Within a mean-field microkinetic model on rev-vdW-DF2 (worse than guessing on published processes), thermal ALD of Ru on Ru(10-11) using Ru(acac)2(CO)2 and H2O (doses: 10 Pa for 2 s then 100 Pa for 10 s, with 5 s purges, acac: acetylacetonate) (remark: this model missed its lab check; the precursor already loosens a ligand as it lands; the model has no sink for the precursor's carbon, so any that stays limits growth; no growth of Ru, with solid C favoured; that may be false, as this functional puts deposition too far uphill) is found to have a net Ru loading per cycle at T = 100 °C of 0.00 atoms/nm².